With DFT (r2SCAN), we obtain for Sr2Pd2ZnAl [Ibam, orthorhombic] a mean Bader basin volume (Sr) of 22.3 Å³, a mean Bader basin volume (Pd) of 36.4 Å³, a mean Bader basin volume (Zn) of 16.7 Å³ and a mean Bader basin volume (Al) of 10.2 Å³.
With r2SCAN+U, we obtain for Mn3Cr2Sb(PO4)6 [P1, triclinic] a mean Bader basin volume (Mn) of 9.1 Å³, a mean Bader basin volume (Cr) of 8.9 Å³, a mean Bader basin volume (Sb) of 8.9 Å³, a mean Bader basin volume (P) of 2.9 Å³ and a mean Bader basin volume (O) of 15.0 Å³.
With DFT (r2SCAN), we obtain for PdAu3Zn8 [P1, triclinic] a mean Bader basin volume (Pd) of 16.8 Å³, a mean Bader basin volume (Au) of 21.2 Å³ and a mean Bader basin volume (Zn) of 14.0 Å³.
Calculations on MnPd7As2 [I4/mmm, tetragonal] with DFT (r2SCAN) yield a mean Bader basin volume (Mn) of 11.3 Å³, a mean Bader basin volume (Pd) of 17.0 Å³ and a mean Bader basin volume (As) of 14.7 Å³.
Calculations on Ti4ZnBi [Cmmm] with DFT (r2SCAN) yield a mean Bader basin volume (Ti) of 14.7 Å³, a mean Bader basin volume (Zn) of 20.0 Å³ and a mean Bader basin volume (Bi) of 28.3 Å³.
With DFT (r2SCAN), we obtain for Bi2PtIrO8 [P2/m, monoclinic] a mean Bader basin volume (Bi) of 15.8 Å³, a mean Bader basin volume (Pt) of 13.6 Å³, a mean Bader basin volume (Ir) of 12.4 Å³ and a mean Bader basin volume (O) of 12.7 Å³.
Calculations on La3AgIn3 [C2/m, monoclinic] with DFT (r2SCAN) yield a mean Bader basin volume (La) of 27.0 Å³, a mean Bader basin volume (Ag) of 27.2 Å³ and a mean Bader basin volume (In) of 34.7 Å³.
Calculations on CsNaHgF6 [P312, trigonal] with DFT (r2SCAN) yield a mean Bader basin volume (Cs) of 37.5 Å³, a mean Bader basin volume (Na) of 8.3 Å³, a mean Bader basin volume (Hg) of 14.3 Å³ and a mean Bader basin volume (F) of 17.9 Å³.
Calculations on Ba5IrAg [C2/c, monoclinic] with DFT (r2SCAN) yield a mean Bader basin volume (Ba) of 50.0 Å³, a mean Bader basin volume (Ir) of 49.9 Å³ and a mean Bader basin volume (Ag) of 57.8 Å³.
With r2SCAN+rVV10, we obtain for C15H11NO2S [P-1, triclinic] a mean Bader basin volume (C) of 10.0 Å³, a mean Bader basin volume (H) of 6.6 Å³, a mean Bader basin volume (O) of 18.9 Å³, a mean Bader basin volume (N) of 11.3 Å³ and a mean Bader basin volume (S) of 24.1 Å³.
With DFT (r2SCAN), we obtain for LuMgAu2 [Fm-3m] a mean Bader basin volume (Lu) of 14.0 Å³, a mean Bader basin volume (Mg) of 6.2 Å³ and a mean Bader basin volume (Au) of 29.1 Å³.
Calculations on C15H21Br3 [R3, rhombohedral] with r2SCAN+rVV10 yield a mean Bader basin volume (C) of 9.5 Å³, a mean Bader basin volume (H) of 6.4 Å³ and a mean Bader basin volume (Br) of 35.8 Å³.
Calculations on Cs4MnBr6 [R-3c, rhombohedral] with r2SCAN+U+rVV10 yield a mean Bader basin volume (Cs) of 38.7 Å³, a mean Bader basin volume (Mn) of 12.8 Å³ and a mean Bader basin volume (Br) of 40.7 Å³.
With DFT (r2SCAN), we obtain for CaHf3N4 [P6_3/mmc, hexagonal] a mean Bader basin volume (Ca) of 11.8 Å³, a mean Bader basin volume (Hf) of 11.0 Å³ and a mean Bader basin volume (N) of 13.3 Å³.
Calculations on NaBiCd2O4 [I-4m2, tetragonal] with DFT (r2SCAN) yield a mean Bader basin volume (Na) of 7.5 Å³, a mean Bader basin volume (Bi) of 17.4 Å³, a mean Bader basin volume (Cd) of 14.5 Å³ and a mean Bader basin volume (O) of 13.7 Å³.
Calculations on KCu2H3S2O10 [C2/m] with r2SCAN+U yield a mean Bader basin volume (K) of 18.0 Å³, a mean Bader basin volume (Cu) of 9.2 Å³, a mean Bader basin volume (H) of 1.6 Å³, a mean Bader basin volume (S) of 3.4 Å³ and a mean Bader basin volume (O) of 14.2 Å³.
With DFT (r2SCAN), we obtain for ζ-V2O5 [C2/m] a mean Bader basin volume (V) of 6.7 Å³ and a mean Bader basin volume (O) of 14.3 Å³.
With DFT (r2SCAN), we obtain for Sr2InAlS5 [Cmc2_1, orthorhombic] a mean Bader basin volume (Sr) of 18.7 Å³, a mean Bader basin volume (In) of 15.6 Å³, a mean Bader basin volume (Al) of 5.2 Å³ and a mean Bader basin volume (S) of 30.4 Å³.
With DFT (r2SCAN), we obtain for ScNbRh6 [Fm-3m, cubic] a mean Bader basin volume (Sc) of 9.1 Å³, a mean Bader basin volume (Nb) of 12.2 Å³ and a mean Bader basin volume (Rh) of 15.9 Å³.
Calculations on C10H9NO5S [P-1, triclinic] with r2SCAN+rVV10 yield a mean Bader basin volume (C) of 9.2 Å³, a mean Bader basin volume (H) of 6.2 Å³, a mean Bader basin volume (O) of 17.4 Å³, a mean Bader basin volume (N) of 11.2 Å³ and a mean Bader basin volume (S) of 5.9 Å³.
Calculations on Ta5Rh [C2/m, monoclinic] with DFT (r2SCAN) yield a mean Bader basin volume (Ta) of 16.7 Å³ and a mean Bader basin volume (Rh) of 19.6 Å³.
Calculations on Pd2Cu2Sb [R-3m, rhombohedral] with DFT (r2SCAN) yield a mean Bader basin volume (Pd) of 16.6 Å³, a mean Bader basin volume (Cu) of 12.2 Å³ and a mean Bader basin volume (Sb) of 17.3 Å³.
Calculations on Fe3InSnS2 [R-3m, rhombohedral] with DFT (r2SCAN) yield a mean Bader basin volume (Fe) of 12.2 Å³, a mean Bader basin volume (In) of 19.7 Å³, a mean Bader basin volume (Sn) of 21.3 Å³ and a mean Bader basin volume (S) of 20.6 Å³.
Calculations on C18H12O6Si [P-1] with r2SCAN+rVV10 yield a mean Bader basin volume (H) of 6.8 Å³, a mean Bader basin volume (Si) of 4.6 Å³, a mean Bader basin volume (C) of 10.2 Å³ and a mean Bader basin volume (O) of 17.1 Å³.